With PBEsol, we obtain for hexagonal PtLa (P63/mmc) a density of states within about 0.2 eV of the Fermi energy of 0.546 states/eV per atom and an average Fermi velocity of 5.603 10⁵ m/s.
With r2SCAN, we obtain for orthorhombic Co5Cu (Cmmm) (+2.25% biaxial (100) strain at constant perpendicular cell length) a density of states within about 0.2 eV of the Fermi energy of 0.698 states/eV per atom, a spin polarization ratio near the Fermi energy of -63.35 %, a highest spin magnetic moment among all atomic sites of 2.017 Bohr magnetons and a direction-averaged in-plane stress σ_ip (positive for tension) of 8.731 GPa.
With r2SCAN, we obtain for tetragonal Ru2ScKO6 (P4/mmm) (at 6 gigapascals) a density of states within about 0.2 eV of the Fermi energy of 0.533 states/eV per atom.
With LDA, we obtain for Bi2Te3-type In2Te3 (R-3m) (uniaxially strained by +2.25% along [11-20]) a density of states within about 0.2 eV of the Fermi energy of 0.312 states/eV per atom.
Calculations on orthorhombic ScSiGe (Cmcm) with HSE06 (remark: doubtful) yield a density of states within about 0.2 eV of the Fermi energy of 0.345 states/eV per atom.
With BEEF-vdW, we obtain for trigonal Cr4Mo2V3 (P-3m1) (at 20 gigapascals) a density of states within about 0.2 eV of the Fermi energy of 0.565 states/eV per atom.
With PBEsol, we obtain for HfIr5Al4 (P4/mmm) (+2.25% uniaxial strain along [001], other dimensions held) a density of states within about 0.2 eV of the Fermi energy of 0.218 states/eV per atom, an E(ε) − E(0) of 7.876 meV/atom and a uniaxial tensile stress (negative in compression) of 7.962 GPa.
With PBEsol, we obtain for orthorhombic Ti2Zr4BSb2 (Amm2) (+1% biaxial strain parallel to (100)) a density of states within about 0.2 eV of the Fermi energy of 0.416 states/eV per atom, an E(ε) − E(0) of 2.443 meV/atom and a direction-averaged in-plane stress σ_ip (positive for tension) of 2.174 GPa.
Calculations on Sc2Pd2Pb (P4/mbm) (-1.5% biaxial strain in the (110) plane) with r2SCAN (remark: doubtful) yield a density of states within about 0.2 eV of the Fermi energy of 0.432 states/eV per atom.
Calculations on rhombohedral PdPtSi4 (R-3m) with SCAN+rVV10 yield a density of states within about 0.2 eV of the Fermi energy of 0.302 states/eV per atom.
With r2SCAN, we obtain for cubic InPd3 (Pm-3m) a density of states within about 0.2 eV of the Fermi energy of 0.756 states/eV per atom, an average Fermi velocity of 3.695 10⁵ m/s, a G_VRH of 43.28 GPa, a Young's modulus (Voigt–Reuss–Hill average) of 119.2 GPa, an elastic tensor component C11 of 189.9 GPa and an elastic tensor component C12 of 147.4 GPa.
Calculations on orthorhombic Co2C (Pnnm) with PBEsol yield a density of states within about 0.2 eV of the Fermi energy of 0.938 states/eV per atom.
Calculations on La4PdAg3 (Pmm2) (-1.5% biaxial strain in the (001) plane) with HSE06 yield a density of states within about 0.2 eV of the Fermi energy of 0.751 states/eV per atom, an E(ε) − E(0) of 1.946 meV/atom and a direction-averaged in-plane stress σ_ip (positive for tension) of -0.668 GPa.
With r2SCAN, we obtain for LaCuGe (P-6m2) a density of states within about 0.2 eV of the Fermi energy of 0.548 states/eV per atom and an average Fermi velocity of 2.507 10⁵ m/s.
With PBEsol, we obtain for VFe2Pd6 (Fmmm) (remark: doubtful) a density of states within about 0.2 eV of the Fermi energy of 0.794 states/eV per atom, a spin polarization ratio near the Fermi energy of -47.19 %, a G_VRH of 81.65 GPa, a Young's modulus (Voigt–Reuss–Hill average) of 215.0 GPa, a highest spin magnetic moment among all atomic sites of 2.904 Bohr magnetons and a Poisson's ratio from the Hill-averaged bulk and shear moduli of 0.317.
Calculations on trigonal Pd3Pt2Si4 (P3m1) with PBEsol yield a density of states within about 0.2 eV of the Fermi energy of 0.404 states/eV per atom.